DFT results

HSE06 run on Mg2CdHgTe4 (space group I-4) finished: conduction-band effective mass = 0.14 m_0
MACE-MPA-0 (machine-learned potential) run on LaTaNbIr2 (space group F222, no. 22) finished: maximum zone-centre vibrational frequency of the computational cell = 214.9 cm⁻¹, LaTa2Ir2–LaNb2Ir2 mixing energy (I4/mmm endmembers as reference) = 0.883 meV per atom
rev-vdW-DF2 run on CsN2 (space group I4/mmm) finished: mean density of states in a window of roughly ±0.2 eV centred on EF = 0.663 states/eV per atom, mean carrier speed at the Fermi energy = 3.737 10⁵ m/s
HSE06 run on Mo2GeN (space group P63/mmc) finished: mean density of states in a window of roughly ±0.2 eV centred on EF = 0.761 states/eV per atom
PET-OMAD-S+D3(BJ) (machine-learned potential) run on Li2In2Se3Te (space group C2, no. 5) finished: volume = 26 Å3/atom
LDA run on Hf2N2Se (space group P6_3/mmc, no. 194) finished: calculated energy gap = 0.5 eV
PBEsol run on Cs2PtCl2Br2 (space group Pmm2, no. 25), -1% isotropic strain within the (001) plane finished: elastic strain energy = 0.560 meV per atom, avg. in-plane stress (+ = tension) = -0.239 GPa
HSE06 run on ZnLaNi2As2 (space group P-3m1, no. 164) finished: mean density of states in a window of roughly ±0.2 eV centred on EF = 0.421 states/eV per atom
PBEsol run on Gd2Si2O7 (space group C2/m), at 10 GPa finished: min. optical phonon freq. at Γ (imag. as negative) = 68.56 cm⁻¹
r²SCAN run on wurtzite zinc telluride (space group P6_3mc, no. 186), +1.2% isotropic strain within the (10-10) plane finished: elastic strain energy = 2.429 meV per atom, avg. in-plane stress (+ = tension) = 1.121 GPa
r²SCAN run on LuScTi4Co6 (space group I4/mmm, no. 139) (remark: without LO-TO splitting) finished: highest-frequency Γ mode without LO–TO splitting = 321 cm⁻¹
r²SCAN run on MgZrRh (space group P4/nmm, no. 129) finished: lattice parameter along the a axis = 3.276 Å, c-axis lattice parameter = 10.17 Å, calculated density = 6.644 g/cm^3, average nearest-neighbor distance = 2.767 Å, mean Mg–neighbor distance (14 nearest neighbors) = 3.077 Å
MS-B86bl run on CsK2Au3Br6 (space group C2/m, no. 12) (remark: doubtful: it includes the strain energy of another functional's geometry) finished: enthalpy of formation = -1.0 eV/atom
HSE06 run on InAl2GaBAs5 (space group Cm, no. 8), +2% isotropic strain within the (001) plane finished: calculated minimum direct energy gap = 1.276 eV, elastic strain energy = 7.248 meV per atom, avg. in-plane stress (+ = tension) = 2.606 GPa
HSE06 run on MgIn2GeN4 (space group I-42m, no. 121), in the MgIn2SnN4 lattice finished: calculated minimum direct energy gap = 1.520 eV
vdW-DF2 run on BeGaB (space group F-43m, no. 216) finished: enthalpy of formation = 0.3 eV/atom
PET-OMat-S (machine-learned potential) run on In4Ga3AlSb8 (space group P-4m2, no. 115) (remark: without LO-TO splitting) finished: highest-frequency Γ mode without LO–TO splitting = 301 cm⁻¹
PBEsol run on Ga3In2Bi5 (space group I-4m2) finished: mean density of states in a window of roughly ±0.2 eV centred on EF = 0.130 states/eV per atom
PBEsol run on Au3Ag (space group I4/mmm) finished: basal-plane resistivity scaling figure of merit (ρ0λ) = 9.329 10⁻¹⁶ Ω m², product of resistivity and electron mean free path along the c direction = 8.975 10⁻¹⁶ Ω m²
LDA run on TlScTe2 (space group R3m) finished: volume = 30 Å3/atom
PBEsol+D3 run on Ca3Mg3Ga2 (space group P-62m) finished: mean density of states in a window of roughly ±0.2 eV centred on EF = 0.554 states/eV per atom
HSE06 run on Au6LiAg (space group Cmmm, no. 65), +1.5% uniaxial strain parallel to [010] finished: calculated energy gap = 0.0 eV
PBEsol run on PdPtSn4 (space group P4/mmm, no. 123) finished: product of resistivity and electron mean free path along the c direction = 12.76 10⁻¹⁶ Ω m²
r²SCAN run on CaLaLiS3 (space group C2/m, no. 12), in the CaYLiS3 lattice finished: min. optical phonon freq. at Γ (imag. as negative) = 53.56 cm⁻¹, ⟨ε∞⟩ = 5.630, mean long-wavelength refractive index = 2.373
DSH run on BeZnSeTe (space group R3m), +4.5% uniaxial strain along [1-100], other dimensions held finished: calculated energy gap = 2.5 eV
vdW-DF3-opt2 run on NaBO2 (sodium metaborate) (space group Cmc2_1, no. 36), +1.5% uniaxial strain parallel to [010] finished: calculated minimum direct energy gap = 4.147 eV
PET-OMAD-S (machine-learned potential) run on NaTlSe2 (space group P-6m2, no. 187) finished: elastic stiffness constant C44 = 4.13 GPa, polycrystalline Poisson's ratio ν (Hill average) = 0.392, longitudinal sound velocity vl (polycrystalline) = 2.271 km s⁻¹, polycrystalline transverse sound velocity = 0.956 km s⁻¹, elastic Debye temperature θD = 105.6 K
MACE-MPA-0 (machine-learned potential) run on LaSc2N (space group R-3m, no. 166) finished: G_VRH = 36.60 GPa, Young's modulus E in the Hill approximation = 91.66 GPa, elastic stiffness constant C11 = 153.7 GPa, elastic stiffness constant C12 = 36.98 GPa, elastic stiffness constant C13 = 23.06 GPa, elastic stiffness constant C33 = 98.11 GPa
optB86b-vdW run on Hf2TiSeS5 (space group P1) (remark: doubtful: it includes the strain energy of another functional's geometry) finished: Hf2TiSe6–Hf2TiS6 mixing energy (R-3 endmembers as reference) = 0.813 meV per atom
rVV10 run on Ca2Al2Se5 (space group P-3m1, no. 164) finished: calculated energy gap = 0.5 eV
PBEsol run on ZrSi2CGe2 (space group Imm2, no. 44) finished: min. optical phonon freq. at Γ (imag. as negative) = 41.68 cm⁻¹
r²SCAN run on NbPtTl (space group F-43m, no. 216) finished: conduction-band effective mass = 0.19 m_0